First-principles data

Task: estimate the DFT-PBEsol result for ordered Ba$_{0.5}$Sr$_{0.5}$LaCuBO$_{5}$ (space group P4).
Answer: density 5.999 g/cm³, mean distance to the nearest neighbour 1.840 Å, lattice constant a 5.485 Å, lattice constant c 7.465 Å, mean distance from Ba to its 8 nearest neighbours 2.829 Å and mean distance from Sr to its 8 nearest neighbours 2.745 Å

Q: What does DFT-PBE give for ordered Pt$_{3}$Si$_{0.5}$Ge$_{1.5}$ (space group C2/m)?
A: The density is 14.48 g/cm³, the mean distance to the nearest neighbour is 2.578 Å, the lattice constant a is 12.39 Å, the lattice constant b is 3.399 Å, the lattice constant c is 7.719 Å and the β of the conventional cell is 90.28 °.

Q: What does DFT-PBEsol give for PdPtSe$_{2}$S$_{2}$ (space group P-1)?
A: The density is 7.011 g/cm³, the mean distance to the nearest neighbour is 2.297 Å, the lattice constant a is 5.545 Å, the lattice constant b is 5.681 Å, the mean distance from Pd to its 4 nearest neighbours is 2.383 Å and the mean distance from Pt to its 4 nearest neighbours is 2.371 Å.

Task: estimate the DFT-PBE result for Ta$_{5}$NbW$_{6}$ (space group Cm).
Answer: density 17.09 g/cm³, mean distance to the nearest neighbour 2.756 Å, lattice constant a 6.455 Å, lattice constant b 9.226 Å, lattice constant c 7.042 Å and β of the conventional cell 103.1 °

Q: What does DFT-PBE give for Mg$_{3}$Sn (space group Cmmm)?
A: The density is 3.417 g/cm³, the mean distance to the nearest neighbour is 3.170 Å, the lattice constant a is 6.341 Å, the lattice constant b is 8.862 Å, the lattice constant c is 3.315 Å and the mean distance from Mg to its 12 nearest neighbours is 3.207 Å.

Task: estimate the DFT-PBE result for ordered FeTe$_{1.75}$S$_{0.25}$ (space group R3).
Answer: density 8.081 g/cm³, mean distance to the nearest neighbour 2.523 Å, lattice constant a 8.703 Å, lattice constant c 10.80 Å, mean distance from Te to its 4 nearest neighbours 2.626 Å and mean distance from S to its 4 nearest neighbours 2.521 Å

Task: estimate the DFT (LDA) result for RuMoSr2Ba2O8 (space group No. 38).
Answer: density 6.555 g/cm³, mean distance to the nearest neighbour 2.136 Å, lattice constant a 5.491 Å, lattice constant b 5.494 Å, lattice constant c 13.01 Å and mean distance from Ru to its 6 nearest neighbours 2.020 Å

Task: estimate the DFT-PBEsol result for NaMnFeAs$_{2}$ (space group Cmme).
Answer: density 5.505 g/cm³, mean distance to the nearest neighbour 2.501 Å, lattice constant a 5.204 Å, lattice constant b 12.63 Å, lattice constant c 5.205 Å and mean distance from Na to its 20 nearest neighbours 3.438 Å

Task: estimate the DFT-PBE result for ordered ScTa$_{0.5}$Nb$_{0.5}$O$_{4}$ (space group Cm).
Answer: density 5.208 g/cm³, mean distance to the nearest neighbour 1.957 Å, lattice constant a 16.00 Å, lattice constant b 3.728 Å, lattice constant c 5.258 Å and β of the conventional cell 90.02 °

Q: What does DFT-PBE give for ordered In$_{0.75}$Ga$_{0.25}$N (space group P-43m)?
A: The density is 6.538 g/cm³, the mean distance to the nearest neighbour is 2.068 Å, the lattice constant a is 4.925 Å, the mean distance from In to its 4 nearest neighbours is 2.180 Å and the mean distance from Ga to its 4 nearest neighbours is 2.002 Å.

Task: estimate the DFT-PBEsol result for Cs$_{2}$KGaCl$_{6}$ (space group F-43m).
Answer: density 2.915 g/cm³, mean distance to the nearest neighbour 2.754 Å, lattice constant a 11.02 Å, mean distance from Cs to its 6 nearest neighbours 3.529 Å and mean distance from K to its 6 nearest neighbours 3.915 Å

Q: What does DFT-PBE give for Mg4ZnHg3Se2Te6 (space group Cm)?
A: The density is 5.339 g/cm³, the mean distance to the nearest neighbour is 2.703 Å, the lattice constant a is 12.69 Å, the lattice constant b is 9.094 Å, the lattice constant c is 9.098 Å and the β of the conventional cell is 90.11 °.

Q: What does DFT-PBEsol give for ordered Sc$_{0.6}$Al$_{0.3}$In$_{0.1}$N (space group Pm)?
A: The density is 4.792 g/cm³, the mean distance to the nearest neighbour is 2.155 Å, the lattice constant a is 5.388 Å, the lattice constant b is 3.108 Å, the lattice constant c is 12.65 Å and the β of the conventional cell is 98.05 °.

Q: What does DFT-PBEsol give for ZrZn (space group Pmma)?
A: The density is 7.273 g/cm³, the mean distance to the nearest neighbour is 2.853 Å, the mean distance from Zr to its 12 nearest neighbours is 3.000 Å and the mean distance from Zn to its 12 nearest neighbours is 3.000 Å.

Q: What does DFT-PBE give for InAuSn8 (space group C222)?
A: The density is 7.610 g/cm³, the mean distance to the nearest neighbour is 2.937 Å, the lattice constant a is 6.683 Å, the lattice constant b is 12.06 Å, the lattice constant c is 6.832 Å and the mean distance from Au to its 8 nearest neighbours is 2.920 Å.

Q: What does DFT-PBE give for IrRu$_{3}$Rh$_{6}$Ni$_{2}$Al$_{12}$ (space group Fmm2)?
A: The density is 8.070 g/cm³, the mean distance to the nearest neighbour is 2.557 Å, the lattice constant a is 6.062 Å, the lattice constant b is 8.381 Å, the lattice constant c is 25.18 Å and the mean distance from Ru to its 8 nearest neighbours is 2.586 Å.

Task: estimate the DFT-PBEsol result for YLuScAlO6 (space group R3).
Answer: density 6.094 g/cm³, mean distance to the nearest neighbour 2.009 Å, lattice constant a 5.402 Å, lattice constant c 13.96 Å, mean distance from Sc to its 6 nearest neighbours 2.152 Å and mean distance from Al to its 6 nearest neighbours 1.958 Å

Task: estimate the DFT-PBE result for ordered PbTe$_{0.25}$Se$_{0.75}$ (space group Pm-3m).
Answer: density 7.855 g/cm³, mean distance to the nearest neighbour 3.159 Å, lattice constant a 6.319 Å, mean distance from Se to its 6 nearest neighbours 3.159 Å and mean distance from Te to its 6 nearest neighbours 3.159 Å

Task: estimate the DFT-PBEsol result for Be$_{3}$Zn$_{3}$Se$_{3}$Te$_{2}$S (space group P31m).
Answer: density 4.971 g/cm³, mean distance to the nearest neighbour 2.298 Å, lattice constant a 6.704 Å, lattice constant c 6.413 Å, mean distance from Te to its 4 nearest neighbours 2.516 Å and mean distance from S to its 4 nearest neighbours 2.242 Å

Task: estimate the DFT-PBE result for ordered Al$_{0.6}$Ga$_{0.4}$P$_{0.6}$As$_{0.4}$ (space group Cm).
Answer: density 3.511 g/cm³, mean distance to the nearest neighbour 2.403 Å, lattice constant a 13.12 Å, lattice constant b 3.958 Å, lattice constant c 9.694 Å and β of the conventional cell 119.5 °

Task: estimate the rVV10 result for ordered Sn$_{0.5}$Ge$_{0.5}$I$_{2}$ (space group P2/m).
Answer: density 4.926 g/cm³, mean distance to the nearest neighbour 3.101 Å, mean distance from Ge to its 6 nearest neighbours 3.082 Å and mean distance from Sn to its 6 nearest neighbours 3.211 Å

Q: What does DFT-r2SCAN give for ordered Na$_{0.5}$Li$_{0.5}$NbO$_{3}$ (space group C2/c)?
A: The density is 3.943 g/cm³, the mean distance to the nearest neighbour is 1.956 Å, the lattice constant a is 5.547 Å, the lattice constant b is 9.022 Å, the lattice constant c is 10.56 Å and the β of the conventional cell is 96.48 °.

Task: estimate the DFT-PBEsol result for luzonite-type In$_{0.25}$Ga$_{0.75}$P.
Answer: density 4.357 g/cm³, mean distance to the nearest neighbour 2.387 Å, lattice constant a 5.547 Å, mean distance from In to its 4 nearest neighbours 2.499 Å and mean distance from Ga to its 4 nearest neighbours 2.371 Å

Q: What does DFT-r2SCAN give for Tl3SiF7 (space group P4/mbm)?
A: The density is 7.121 g/cm³, the mean distance to the nearest neighbour is 2.110 Å, the lattice constant a is 7.840 Å, the lattice constant c is 5.875 Å and the mean distance from Si to its 6 nearest neighbours is 1.700 Å.